DFT results

Task: estimate the MS1 result for Sc2NbAlC (P4/mmm) (on the lattice of Sc2ZrAlC).
Answer: density of states within about 0.2 eV of the Fermi energy 0.567 states/eV per atom

Q: What does DFT-HSE06 give for tetragonal Cs₂SrF₄ (cesium strontium fluoride) (I4/mmm, no. 139) ((001) plane strained biaxially by +1%)?
A: The mean atomic volume is 24.7 Å^3/atom.